Simulation summary

the reaction CH2CH* → CH2* + CH* on Mo(111); harmonic transition-state theory on optB88-vdW//rev-vdW-DF2 (remark: the same calculation in rev-vdW-DF2 missed its lab check on barriers); lg(k_fwd/s⁻¹) at 200 °C: 6.2; lg(k_fwd/s⁻¹) at 300 °C: 7.4; lg(k_fwd/s⁻¹) at 400 °C: 8.3; log10 kb (s⁻¹ per site, unit coverages) at 300 °C: 4.5